Computed values

Ta2Sn2S7Se in P3m1 (at 1 GPa) was studied in HSE12s, where its electronic DOS in a window of about ±0.4 eV centered on the Fermi energy equals 0.255 states/eV per atom.
TaCoIrAl5 in P1 was studied in DFT (r2SCAN), where its E_form equals -0.4 eV/atom.
tetragonal CaAuCdGe2 in I-4m2, No. 119 was studied in MACE-MPA-0 (machine-learned potential), where its C44 equals 10.23 GPa, its Poisson's ratio νH in the Hill approximation equals 0.388, its isotropic aggregate VP equals 3.320 km s⁻¹, its polycrystalline transverse sound velocity equals 1.421 km s⁻¹ and its θD from the mean sound velocity equals 171.6 K.
Within rev-vdW-DF2, trigonal Zr2PtS6 in P-31m, No. 162 (+2% biaxial strain in the (0001) plane, other dimensions held) is found to have an onset of the high-absorption region (α ≥ 10/μm) of 1.463 eV, a power reflection coefficient at 589 nm of 38.79 %, a refractive index n (λ = 589 nm) of 3.340, an imaginary part of the refractive index at 589 nm of 1.729, a refractive index n (λ = 193 nm) of 1.856 and an imaginary part of the refractive index at 193 nm of 1.620.
monoclinic CsBi4Te6 in C2/m, No. 12 (+2% biaxial strain in the (100) plane) was studied in HSEsol, where its me* equals 0.36 m_e.
Within TASK, In3GaAl2As6 in Cm is found to have a mh* (harmonic average over directions) of 0.205 m_e and a median of the energy distribution of optical transitions of 5.006 eV.
ScHf2Cr9 in R-3m was studied in MACE-MPA-0 (machine-learned potential), where its E_form equals 0.0 eV/atom.
rhombohedral Te2Se in R3m, No. 160 (+1.2% biaxial strain in the (0001) plane) was studied in r2SCAN+D3(BJ), where its computed Eg^dir equals 0.756 eV.
Within DFT (r2SCAN), LaIr3Ni2 in P6/mmm is found to have an E_form of -0.5 eV/atom.
Within r2SCAN+D3(BJ), MgTiN2 in R-3m is found to have an E_form of -1.6 eV/atom.
Within DFT (PBEsol), BaPdAs in P-6m2 is found to have a compression modulus of 68 GPa.
Within HSE06+D3(BJ), trigonal ordered Ga0.875Al0.125Se in P3m1, No. 156 is found to have a computed Eg^dir of 1.938 eV and a mh* (harmonic average over directions) of 0.318 m_e.
Hf5ZrSe8 in P1 (+1% uniaxial strain along [001], other dimensions held) was studied in DFT (PBEsol), where its electronic DOS in a window of about ±0.4 eV centered on the Fermi energy equals 0.504 states/eV per atom, its energy relative to the unstrained structure equals 1.069 meV atom⁻¹ and its tension-positive uniaxial stress equals 1.593 GPa.
Si5Ge3C2 in Cm was studied in AM05, where its electronic DOS in a window of about ±0.2 eV centered on the Fermi energy equals 0.069 states/eV per atom.
orthorhombic Pb2ZrTiO6 in Pmm2, No. 25 (+1.5% biaxial strain in the (001) plane, other dimensions held) was studied in PBE0, where its computed Eg^dir equals 4.355 eV.
monoclinic CrPTe3 in C2/m, No. 12 (+2% biaxial strain in the (001) plane, other dimensions held) was studied in DFT-LDA, where its electronic DOS in a window of about ±0.2 eV centered on the Fermi energy equals 0.376 states/eV per atom, its spin polarization near EF equals -1.42 % and its maximum atom-resolved spin moment equals 3.304 Bohr magnetons.
orthorhombic CBrN in Imm2, No. 44 was studied in r2SCAN+D3(BJ), where its density ρ equals 2.431 g/cm3, its average nearest-neighbor distance equals 1.365 Å, its a equals 3.994 Å, its b equals 6.345 Å, its lattice parameter c equals 5.710 Å and its average Br-site bond length (first coordination sphere) equals 1.781 Å. Experiment gives CBrN (Pmmn) a density of 2.015 g/cm³ (293 K).
Within MS1, tetragonal Na2TlAsO4 in I-42m, No. 121 is found to have an E_form of -1.6 eV/atom.
Within SevenNet-l3i5 (machine-learned potential), tetragonal TaNi6Cd in P4/mmm, No. 123 (-2% biaxial strain in the (001) plane) is found to have a cell volume per atom of 12 Å3/atom.
tetragonal CaRuO4 in I41/a, No. 88 was studied in DFT (PBEsol) (remark: not the ground state), where its electronic DOS in a window of about ±0.4 eV centered on the Fermi energy equals 0.391 states/eV per atom, its spin polarization near EF equals 17.70 % and its maximum atom-resolved spin moment equals 0.710 Bohr magnetons.
Within DFT (r2SCAN), monoclinic Zn3V2O8 in C2/m, No. 12 is found to have a mh* (harmonic average over directions) of 2.245 m_e.
Within DFT (PBEsol), hexagonal HgZnSSe in P63mc, No. 186 is found to have an arithmetic mean of the Voigt and Reuss shear moduli of 20.65 GPa, a VRH Young's modulus of 55.75 GPa, a C11 of 88.29 GPa, a C12 of 49.38 GPa and a C13 of 42.32 GPa.
monoclinic ordered NbAs0.5P0.5 in Cm, No. 8 (+3% uniaxial strain along [001], other dimensions held) was studied in LAK, where its electronic DOS in a window of about ±0.4 eV centered on the Fermi energy equals 0.251 states/eV per atom.
Within WC, tetragonal Ag2CuNTe4 in P-421m, No. 113 is found to have an electronic DOS in a window of about ±0.4 eV centered on the Fermi energy of 0.527 states/eV per atom.